Computed values

Within PBE0-D3(BJ)//ωB97X-D3(BJ), the formation of Al(CH$_2$)(CH$_3$)Cl and HBr from Al(CH$_3$)$_2$Cl and a free Br atom via gas-phase abstraction is found to have a 298 K reaction enthalpy of 44.8 kJ mol⁻¹.
Within PW6B95-D3(BJ)//ωB97X-D3(BJ), the gas-phase ligand exchange MoHCp(CO)3 + AlCl3 → MoCpCl(CO)3 + AlHCl2 (remark: not checked against measurements) is found to have a 298 K reaction enthalpy of 104.7 kJ mol⁻¹.
Within PBE0-D3(BJ)//ωB97X-D3(BJ), Nb(N(CH$_3$)$_2$)5(g) + OH(g) → Nb(CH$_3$NCH$_2$)(N(CH$_3$)$_2$)4(g) + H$_2$O(g) (remark: the same calculation in ωB97M-V missed its lab check on transition metals' reaction enthalpies) is found to have a 298 K reaction enthalpy of -159.5 kJ mol⁻¹.
Within PW6B95-D3(BJ)//ωB97X-D3(BJ), the gas-phase oxidative addition Rh(acac)(cod) + CH3OH → RhH(CH3O)(acac)(cod) (acac: acetylacetonate, cod: 1,5-cyclooctadiene) (remark: the same calculation in ωB97M-V missed its lab check on transition metals' reaction enthalpies; a species has a lower, rearranged form) is found to have a 298 K reaction enthalpy of 102.0 kJ mol⁻¹.
Within ωB97M-V//ωB97X-D3(BJ), the gas-phase ligand exchange Cu(acac)2 + AlI3 → Cu(acac)I + Al(acac)I2 (acac: acetylacetonate) (remark: not checked against measurements) is found to have a 298 K reaction enthalpy of -144.5 kJ mol⁻¹, a ΔG of reaction at 100 °C and 1 bar of -148.1 kJ mol⁻¹, a ΔG of reaction at 200 °C and 1 bar of -149.1 kJ mol⁻¹, a ΔG of reaction at 300 °C and 1 bar of -149.9 kJ mol⁻¹ and a ΔG of reaction at 400 °C and 1 bar of -150.8 kJ mol⁻¹.
the bimolecular oxidative-addition reaction between Rh(CH$_2$CHCH$_2$)(CO)$_2$(g) and GeH$_4$(g) producing RhH(CH$_2$CHCH$_2$)(GeH$_3$)(CO)$_2$(g) was studied in PBE0-D3(BJ)//ωB97X-D3(BJ) (remark: the same calculation in ωB97M-V missed its lab check on transition metals' reaction enthalpies; a species has a lower, rearranged form), where its 298 K reaction enthalpy equals -21.3 kJ mol⁻¹.
Within ωB97M-V//ωB97X-D3(BJ), the ligand-exchange pathway from HfH$_3$(CH$_3$O) + SiH$_4$ to HfH$_4$ + SiH$_3$OCH$_3$ in the gas phase (remark: not checked against measurements) is found to have a 298 K reaction enthalpy of 138.6 kJ mol⁻¹, a ΔG of reaction at 100 °C and 1 bar of 137.2 kJ mol⁻¹, a ΔG of reaction at 200 °C and 1 bar of 136.5 kJ mol⁻¹, a ΔG of reaction at 300 °C and 1 bar of 135.7 kJ mol⁻¹ and a ΔG of reaction at 400 °C and 1 bar of 134.9 kJ mol⁻¹.
the gas-phase protolysis MoO2Br2 + PH3 → MoO2(PH2)Br + HBr was studied in CCSD(T)//ωB97X-D3(BJ) (remark: the same calculation in ωB97M-V missed its lab check on transition metals' reaction enthalpies), where its 298 K reaction enthalpy equals 85.2 kJ mol⁻¹.
Within PW6B95-D3(BJ)//ωB97X-D3(BJ), the gas-phase protolysis Ti(CH3O)3Br + CH3OH → Ti(CH3O)4 + HBr (remark: the same calculation in ωB97M-V missed its lab check on transition metals' reaction enthalpies) is found to have a 298 K reaction enthalpy of 37.0 kJ mol⁻¹.
In(NH$_2$)Cl$_2$ + NH$_3$ → In(NH$_2$)$_2$Cl + HCl (gas-phase protonolysis) was studied in PW6B95-D3(BJ)//ωB97X-D3(BJ), where its 298 K reaction enthalpy equals 101.5 kJ mol⁻¹.
MoH$_2$Cl$_3$ + H$_2$ → MoH$_3$Cl$_2$ + HCl (gas-phase protonolysis) was studied in PW6B95-D3(BJ)//ωB97X-D3(BJ) (remark: the same calculation in ωB97M-V missed its lab check on transition metals' reaction enthalpies), where its 298 K reaction enthalpy equals 94.6 kJ mol⁻¹.
Within PBE0-D3(BJ)//ωB97X-D3(BJ), the gas-phase oxygen transfer Rh(hfac)(CO)2 + N2O → RhO(hfac)(CO)2 + N2 (hfac: hexafluoroacetylacetonate) (remark: the same calculation in ωB97M-V missed its lab check on transition metals' reaction enthalpies; a species has a lower, rearranged form) is found to have a 298 K reaction enthalpy of 118.5 kJ mol⁻¹.
the gas-phase reaction MoOCl4 + Si(OCH3)(OSiH3)3 → Mo(OSi(OSiH3)3)(CH3O)Cl4 (second reactant: a molecular model of a methoxy group; surface modeled: silica) was studied in PW6B95-D3(BJ)//ωB97X-D3(BJ) (remark: not checked against measurements), where its 298 K reaction enthalpy equals -36.9 kJ mol⁻¹.
Within ωB97M-V//ωB97X-D3(BJ), the ligand-exchange pathway from NbBr$_5$ + SiH(CH$_3$)$_3$ to NbHBr$_4$ + SiBr(CH$_3$)$_3$ in the gas phase (remark: not checked against measurements) is found to have a 298 K reaction enthalpy of -26.4 kJ mol⁻¹, a ΔG of reaction at 100 °C and 1 bar of -31.0 kJ mol⁻¹, a ΔG of reaction at 200 °C and 1 bar of -32.4 kJ mol⁻¹, a ΔG of reaction at 300 °C and 1 bar of -33.8 kJ mol⁻¹ and a ΔG of reaction at 400 °C and 1 bar of -35.3 kJ mol⁻¹.
Within PBE0-D3(BJ)//ωB97X-D3(BJ), AlH$_2$Cl + H$_2$ → AlH$_3$ + HCl (gas-phase protonolysis) is found to have a 298 K reaction enthalpy of 149.6 kJ mol⁻¹.
the gas-phase silylation SiH2I2 + SiH2Cl2 → SiHCl2SiHI2 + H2 was studied in PW6B95-D3(BJ)//ωB97X-D3(BJ) (remark: not checked against measurements), where its 298 K reaction enthalpy equals 0.8 kJ mol⁻¹.
the bimolecular oxidative-addition reaction between Ir(CH$_2$CHCH$_2$)(CO)$_2$(g) and SiH$_2$Cl$_2$(g) producing Ir(CH$_2$CHCH$_2$)(SiH$_2$Cl)Cl(CO)$_2$(g) was studied in ωB97M-V//ωB97X-D3(BJ) (remark: this method missed its lab check on transition metals' reaction enthalpies; the path may end in a higher isomer of the product), where its 298 K reaction enthalpy equals -44.4 kJ mol⁻¹, its ΔG of reaction at 100 °C and 1 bar equals 23.8 kJ mol⁻¹, its ΔG of reaction at 200 °C and 1 bar equals 42.6 kJ mol⁻¹, its ΔG of reaction at 300 °C and 1 bar equals 61.3 kJ mol⁻¹ and its ΔG of reaction at 400 °C and 1 bar equals 79.9 kJ mol⁻¹.
RuCl4 + SiH2Cl2 → Ru(SiHCl2)Cl3 + HCl (silylation, gas phase) was studied in r²SCAN-D4//ωB97X-D3(BJ) (remark: not checked against measurements; a ground state's spin is unsure), where its 298 K reaction enthalpy equals -41.7 kJ mol⁻¹.
Within PW6B95-D3(BJ)//ωB97X-D3(BJ), SiBr$_4$ + CH$_3$CH$_2$OH → SiBr$_3$OCH$_2$CH$_3$ + HBr (gas-phase protonolysis) is found to have a 298 K reaction enthalpy of -33.9 kJ mol⁻¹.
the gas-phase abstraction SiH3N(CH3)2 + F → SiH3N(CH2)(CH3) + HF was studied in PW6B95-D3(BJ)//ωB97X-D3(BJ), where its 298 K reaction enthalpy equals -182.0 kJ mol⁻¹.
Within PW6B95-D3(BJ)//ωB97X-D3(BJ), the ligand-exchange pathway from ZrCl$_4$ + GeH$_4$ to ZrHCl$_3$ + GeH$_3$Cl in the gas phase (remark: not checked against measurements) is found to have a 298 K reaction enthalpy of 134.5 kJ mol⁻¹.
the oxidative addition IrCl3(g) + CH3OH(g) → IrH(CH3O)Cl3(g) was studied in CCSD(T)//ωB97X-D3(BJ) (remark: the same calculation in ωB97M-V missed its lab check on transition metals' reaction enthalpies; strong spin-orbit coupling is left out), where its 298 K reaction enthalpy equals -25.2 kJ mol⁻¹.
the gas-phase abstraction Co(Me-amd)2 + CH3 → Co(CH3NC(CH2)NCH3)(Me-amd) + CH4 (Me-amd: N,N'-dimethylacetamidinate) was studied in PW6B95-D3(BJ)//ωB97X-D3(BJ) (remark: the same calculation in ωB97M-V missed its lab check on transition metals' reaction enthalpies; a ground state's spin is unsure), where its 298 K reaction enthalpy equals -35.1 kJ mol⁻¹.
the ligand-exchange pathway from HfH$_3$F + SiH$_4$ to HfH$_4$ + SiH$_3$F in the gas phase was studied in PW6B95-D3(BJ)//ωB97X-D3(BJ) (remark: not checked against measurements), where its 298 K reaction enthalpy equals 130.6 kJ mol⁻¹.
the formation of SiH(CH$_2$)(CH$_3$)$_2$ and HCl from SiH(CH$_3$)$_3$ and a free Cl atom via gas-phase abstraction was studied in r²SCAN-D4//ωB97X-D3(BJ), where its 298 K reaction enthalpy equals -23.0 kJ mol⁻¹.
the abstraction NbCl$_5$(g) + GeH$_3$(g) → NbCl$_4$(g) + GeH$_3$Cl(g) was studied in r²SCAN-D4//ωB97X-D3(BJ) (remark: the same calculation in ωB97M-V missed its lab check on transition metals' reaction enthalpies), where its 298 K reaction enthalpy equals -95.1 kJ mol⁻¹.
the gas-phase silylation MgCp2 + SiH4 → Mg(SiH3)Cp + CpH was studied in CCSD(T)//ωB97X-D3(BJ) (remark: not checked against measurements), where its 298 K reaction enthalpy equals 136.3 kJ mol⁻¹.
Within PW6B95-D3(BJ)//ωB97X-D3(BJ), the ligand-exchange pathway from NbI$_5$ + Al(CH$_3$)$_2$Cl to NbClI$_4$ + Al(CH$_3$)$_2$I in the gas phase (remark: not checked against measurements) is found to have a 298 K reaction enthalpy of 9.4 kJ mol⁻¹.
Within PBE0-D3(BJ)//ωB97X-D3(BJ), gas-phase ligand exchange between PtCl2(CO)2 and Ga(CH3)3 to form Pt(CH3)Cl(CO)2 and Ga(CH3)2Cl (remark: not checked against measurements) is found to have a 298 K reaction enthalpy of -85.5 kJ mol⁻¹.
the gas-phase abstraction Zn(C2H5)2 + O → Zn(C2H4)(C2H5) + OH was studied in CCSD(T)//ωB97X-D3(BJ), where its 298 K reaction enthalpy equals -35.3 kJ mol⁻¹.
Within PBE0-D3(BJ)//ωB97X-D3(BJ), the bimolecular oxidative-addition reaction between Co(CH$_2$CHCH$_2$)(CO)$_2$(g) and CH$_3$OH(g) producing CoH(CH$_2$CHCH$_2$)(CH$_3$O)(CO)$_2$(g) (remark: the same calculation in ωB97M-V missed its lab check on transition metals' reaction enthalpies; a species has a lower, rearranged form; the path may end in a higher isomer of the product) is found to have a 298 K reaction enthalpy of 73.3 kJ mol⁻¹.
Within PBE0-D3(BJ)//ωB97X-D3(BJ), the reaction of MoOF$_4$ with SiH$_2$Cl$_2$ to form MoO(SiHCl$_2$)F$_3$ and HF in the gas phase (remark: not checked against measurements) is found to have a 298 K reaction enthalpy of 84.3 kJ mol⁻¹.